| compound | symmetry | system | functional | remark | result |
|---|---|---|---|---|---|
| Ge4Se3S | #2 | substitutional carbon on the sulfur site, chemically ordered alloy | r²SCAN+rVV10 with HSE06 band edges | - | transition level (2−/0) above Ev 0.26 eV; transition level (2−/0) below Ec 1.19 eV |
| gaseous Zr(OMe)3(SMe) | - | name: (methanethiolato)trimethoxozirconium | ωB97M-V//ωB97X-D3(BJ) | not checked against measurements; the ion is at best metastable | vertical electron detachment energy of the anion 1.16 eV |
| a-HfO2 (6.7 OH/nm²) | - | reaction O-[C3H9Si]* + Hf(MeCp)2Me2 → O-Hf(MeCp)2Me* + [C3H9Si]Me (Hf(MeCp)2Me2 = dimethylbis(methylcyclopentadienyl)hafnium) at a full inhibitor layer of (dimethylamino)trimethylsilane (bound by SiMe3(NMe2) + H* → SiC3H9* + C2H7N; 2.5 per nm²), less one molecule per cell,, at a gas pressure of 10 Pa, in a 1.19 nm² simulation cell | transition-state theory on rev-vdW-DF2//r²SCAN+rVV10 | not checked against measurements; a higher saddle may lie on the way; an unconfirmed saddle; one patch of a glass that a learned potential made; with estimated vibrations | base-10 logarithm of the per-site net rate in s⁻¹ at 150 °C, assuming no competing reactions -33.5; base-10 logarithm of the per-site net rate in s⁻¹ at 250 °C, assuming no competing reactions -27.7; base-10 logarithm of the per-site net rate in s⁻¹ at 350 °C, assuming no competing reactions -23.7 |
| gaseous GaMe(hfac) | - | name: (hexafluoroacetylacetonato)(methyl)gallium | r²SCAN-D4//ωB97X-D3(BJ) | not checked against measurements | vertical ionization energy 7.12 eV; IE_ad 6.78 eV; EA_v 0.59 eV |
| the reaction Rh(hfac)* + O* → Rh* + CF3C(O)2CHC(CF3)O* on Rh(111) | - | hfac: hexafluoroacetylacetonate | optB88-vdW//rev-vdW-DF2 | this method puts whole depositions too far uphill | surface reaction energy ΔE, each adsorbate in its own cell 0.94 eV |
| rutile TiO2 with 2 Te for Ti in 8 formula units | - | one quasi-random cell, stress-free, space group Cm | r²SCAN+rVV10 | not checked against measurements | effective coordination number (ECoN) of Te 4.6; maximum Te displacement from the ideal position 0.23 angstrom; maximum O displacement from the ideal position 0.39 angstrom |
| single Ti atom on suspended single-layer InSe with one V_Se in the top face | - | - | rev-vdW-DF2 on r²SCAN+rVV10 geometries | the same calculation in r2SCAN+rVV10 missed its lab check; a lower state that displaces an atom of the sheet isn't counted | E_ads at the most favorable site, referenced to the isolated atom, positive for binding 4.68 eV; energy at the most stable site relative to an adatom on the pristine sheet -2.60 eV |
| TiO2 with a rutile-type crystal structure | - | (110) film clamped to the lattice of RhO2, space group Cmm2 | r²SCAN+rVV10 | not checked against measurements | fractional contribution of oxygen to the valence band edge 1; Ti character of the CBM 0.95; O character of the CBM 0.05 |
| Si(100)-(2×1):H with one H on each dimer atom | - | etch step (*Ge)(*Si)(*SiH)SiH + H2O2(g) → (*Si)(*SiH)SiH(OH) + *Ge(OH) (H2O2 breaking the Si-Ge back bond; Ge in place of one of the site's Si neighbours), in-plane supercell area: 1.18 nm2 | r²SCAN+rVV10 | not checked against measurements | ΔE_ads before reaction (negative if bound) -0.30 eV; reaction energy ΔEr from the isolated reactants to the product -3.68 eV |
| elementary step MoO(CH3)Cl3* + H* → MoOCl3* + CH4* on Mo(111) | - | - | harmonic transition-state theory on r²SCAN+rVV10//rev-vdW-DF2 | the same calculation in rev-vdW-DF2 missed its lab check on barriers; only an estimate, as no saddle converged; a reactant or product has no intact minimum; further bonds break past the saddle | log10 of the forward rate coefficient in s⁻¹ per surface site at 200 °C, for unit coverages of the reactants 11.4; log10 of the forward rate coefficient in s⁻¹ per surface site at 300 °C, for unit coverages of the reactants 11.9; log10 of the forward rate coefficient in s⁻¹ per surface site at 400 °C, for unit coverages of the reactants 12.2 |
| gaseous ReMe | - | name: methylrhenium | ωB97M-V//ωB97X-D3(BJ) | - | multiplicity of the most stable spin state 5 |
| zincblende SiGe | - | defect pair of substitutional boron on the germanium site and a silicon vacancy, chemically ordered alloy, total spin moment of 0 μ_B in the +1 charge state and 1 μ_B in the 0 charge state | DD-r²SCAN | - | donor level (0/1+) above Ev 0.09 eV; donor level (0/1+) below Ec 1.00 eV |
| the reaction AlH(EtCp)* → AlH* + (EtCp)* on Al/Co-terminated CoAl(110) | - | - | optB88-vdW//rev-vdW-DF2 | this method puts whole depositions too far uphill | surface reaction energy ΔE, each adsorbate in its own cell -0.08 eV |
| wurtzite AlN with Gd on 8.33% of the cation sites | - | (0001) film at -1% biaxial strain, one quasi-random Al44Gd4N48 cell | DFT (LDA) | the same calculation in r2SCAN+rVV10 missed its lab check | εxx^∞ (x ⊥ c) 4.83; high-frequency dielectric constant parallel to the c axis 5.02 |
| InGaZnO4 (R3m) doped with antimony to 7.7×10²⁰ atoms/cm³ (6.25% of the gallium sites) | - | host crystal with unmixed Ga and Zn layers at its undoped r2SCAN lattice constants, regularly spaced neutral dopants, without spin-orbit effects | LAK on r²SCAN geometries | not checked against measurements | change in VBM energy due to doping, with the host atom cores as reference -0.001 eV; spectral weight retained by the valence band edge 98 %; Sb character at the top of the valence band 0.1 % |
| H transfer to the surface, BH2OC(CH3)(CHC(CH3)(O))* → BHOC(CH3)(CHC(CH3)(O))* + H*, on Ru(10-15) | - | - | rev-vdW-DF2 | this method missed its lab check | activation energy from the adsorbed reactant 0.08 eV; Ea,app (from the gas-phase reactant) -3.04 eV |
| gas-phase dissociation Hdmpd → dmpd + H | - | parent molecule: 2,4-dimethyl-1,3-pentadiene, dmpd: 2,4-dimethylpentadienyl radical | CCSD(T)//ωB97X-D3(BJ) | not checked against measurements | dissociation energy at 0 K 3.59 eV |
| Cl–Cr pair (neutral atoms, isolated) | - | b = 0 trajectory on the lowest electronic state found, as a function of relative translational energy | scalar-relativistic MP2 | not checked against measurements | turning-point distance for a collision energy of 1000 eV 0.4708 angstrom; turning-point distance for a collision energy of 3000 eV 0.3114 angstrom |
| Li3Tl | Fm-3m | - | RPBE + Boltzmann transport with electron-phonon scattering | the same calculation in r2SCAN missed its lab check | electron-phonon resistivity ρe-ph at T = 295 K 17.0 micro-ohm cm; EMFP at 295 K (ρλ product / phonon-limited resistivity) 6.39 nm |
| gas-phase dissociation i-C3F7I → CF3CICF3 + F | - | parent molecule: heptafluoro-2-iodopropane | PBE0-D3(BJ)//ωB97X-D3(BJ) | not checked against measurements | dissociation energy at 0 K 4.25 eV |
| the aqueous cleavage of the Si-N bond of Si(NH2)3-NHBH2 (a cluster model of SiBN) by HF | - | 3 further explicit waters, etchant at 1 mol/L, associative path | r²SCAN-D4/SMD//B3LYP-D4 | this method missed its lab check | ΔG of the product complex vs. separated reactants (25 °C) -99.2 kJ/mol |
| gas-phase reaction SnMe2(NH2)2 → SnMe2(NH2) + NH2 | - | - | a collision-limit estimate on PBE0-D3(BJ) | not checked against measurements | upper-limit estimate of log10(k∞ / s⁻¹) at T = 200 °C -15.0; upper-limit estimate of log10(k∞ / s⁻¹) at T = 300 °C -9.2; upper-limit estimate of log10(k∞ / s⁻¹) at T = 400 °C -5.1 |
| gaseous IrF | - | name: iridium monofluoride | ωB97M-V//ωB97X-D3(BJ) | - | Ir 6s AO contribution to the ionized MO (vertical ionization) 54 %; Ir 5d AO contribution to the ionized MO (vertical ionization) 43 %; √⟨r²⟩ of the orbital emptied upon vertical ionization 1.4 angstrom |
| InP | - | substitutional chlorine on the phosphorus site, N_defect = 1e20 cm^-3, charge state +2, free-carrier scattering omitted | HSE06 (partly with r²SCAN force constants) + T-matrix and Boltzmann transport | the same calculation in r2SCAN missed its lab check on dopants that give free carriers; the defect's scattering is probably a little low | lattice contribution to thermal conductivity at room temperature including boundary scattering with Lb = 20 nm 3.58 W m-1 K-1; lattice contribution to thermal conductivity at room temperature including boundary scattering with Lb = 100 nm 6.77 W m-1 K-1; lattice contribution to thermal conductivity at room temperature including boundary scattering with Lb = 1000 nm 11.4 W m-1 K-1 |
| [Al(C2O4)(H2O)4]⁺(aq) + C2O4²⁻(aq) ⇌ [Al(C2O4)2(H2O)2]⁻(aq) + 2 H2O | - | ligand, in any protonation state: oxalate | ωB97M-V/SMD//B3LYP-D4 with 12 explicit outer waters plus a DLPNO-CCSD(T) correction found without them | the same calculation in ωB97M-V/SMD missed its lab check; the method's mean absolute error on like measurements is 2.3 log units | log10 of the stability constant at 25 °C 5.7 |
| β-Si3N4(0001) with 6.0 NH2 and 6.0 NH per nm² | - | band of the scissor of NH2 bonded to Si (one mode per cell) at the reacting site after the step N-H* + SiH3(NiPr2) → N-SiH3* + HNiPr2, 1.5 nm² cell | DFT-PBEsol | such values missed their lab check in r2SCAN+rVV10; the product may have lower forms | harmonic frequency 1441 1/cm |
| gas-phase dissociative ionization e⁻ + GaMe2(OAc) → GaMe(OAc)⁺ + CH3 + 2 e⁻ | - | - | PBE0-D3(BJ)//ωB97X-D3(BJ) | not checked against measurements | thermochemical threshold Eth(0 K) 9.57 eV |
| methylated amorphous SiO2 (a model of SiOCH), with 2.8 Si-CH3 and 1.4 OH per nm² | - | reaction O-H* + Ru(EtCp)(dmpd) → O-Ru(EtCp)* + Hdmpd (Ru(EtCp)(dmpd) = (2,4-dimethylpentadienyl)(ethylcyclopentadienyl)ruthenium) at a full inhibitor layer of (dimethylamino)trimethylsilane (bound by SiMe3(NMe2) + H* → SiC3H9* + C2H7N; 0.7 per nm²), 1.45 nm² cell, gas at 10 Pa | transition-state theory on HSE06-D3(BJ)//r²SCAN+rVV10 | not checked against measurements; from a constrained structure, not a true saddle; one patch of a glass that a learned potential made; the slab may have a lower form; the top may be a constrained point on the way into the layer; with estimated vibrations | Arrhenius activation energy of the surface reaction starting from the adsorbed state at 250 °C 1.81 eV; log10 of the surface reaction rate constant relative to the adsorbed state, k in s⁻¹, T = 250 °C -3.7; base-10 logarithm of the reverse rate coefficient in s⁻¹ at 250 °C 5.7; log10 of the reaction probability per impingement at T = 250 °C -16.3 |
| a-InGaZnO4 model prepared by cooling at 3 K/ps | - | Ga atom (bonded to 4 O; 3.52 Å from the defect) at interstitial H (charge -1; as H on metal; nearest metals Zn at 1.7 Å, In at 2.0 Å, Ga at 2.4 Å, Zn at 3.0 Å and Ga at 3.1 Å) | DFT-r2SCAN | such values missed their lab check; a learned potential made the glass; usually not the lowest form at this charge | C_Q(⁷¹Ga) 15.8 MHz; ηQ 0.25 |
| a Si dangling bond (backed by three N) with P in place of the Si near the interface of Si3N4 on the polar faces of GaN | - | 1.0 Å into the amorphous Si3N4 from interface 2, the N face, (000-1), of GaN against Si3N4 | DFT-HSE06 | one site in one model; this method missed its lab check | P-31 isotropic hyperfine constant (A_iso) on the maximum-spin atom, charge state -1 103.0 MHz |
| Hf2PdSb3 | #115 | r2SCAN-optimized geometry | DFT-r2SCAN | - | ρ₀λ product along a (constant mean free path approximation) 14.6 ×10⁻¹⁶ Ω m²; resistivity–mean free path product for transport along c, constant-λ approximation 56.7 ×10⁻¹⁶ Ω m²; constant-mean-free-path ρλ (harmonic mean over the three principal axes) 19.4 ×10⁻¹⁶ Ω m² |
| HfZrO4 | #65 | silicon interstitial defect, Δμi = 0 for all elements, relative to the elemental phases | DFT-HSE06 | a lower state may be missing; not checked against measurements | defect formation enthalpy with the Fermi energy at midgap -1.75 eV; stable charge state q at midgap EF 4 e; formation energy (charge +4, Fermi level at VBM) -12.39 eV; formation energy (charge +2, Fermi level at VBM) -3.98 eV |